Calculated properties

At the r²SCAN level, rhombohedral Nd4Si3S12 (space group R3c, rhombohedral) (temperature: 300 K) shows a frequency below which heat is carried in 100 nm grains (50%) of 42 cm-1 and a frequency below which heat is carried in 100 nm grains (90%) of 141 cm-1.
According to r²SCAN, layered LiRhO2 (temperature: 300 K) has a median speed (heat carriers along the worst direction) of 2.3 km/s and a median lifetime (heat carriers along the worst direction) of 6.4 ps.
At the r2SCAN+U level, Ni3VO4(AsO4) (space group C2/m) (at 600 K) shows a lattice thermal conductivity within one 100 nm grain (a) of 3.7 W/(m K), a lattice thermal conductivity within one 100 nm grain (b) of 4.5 W/(m K) and a lattice thermal conductivity within one 100 nm grain (c) of 4.6 W/(m K).
At the r2SCAN+rVV10 level, MgAl2Te4 (space group I-42m) shows a highest phonon frequency of 372 cm-1, a highest longitudinal phonon frequency at gamma of 372 cm-1, a mean phonon frequency of 169 cm-1, a Debye temperature of the mean phonon frequency of 324 K, a widest phonon gap of 98 cm-1 and a zero point energy of 31.4 meV/atom.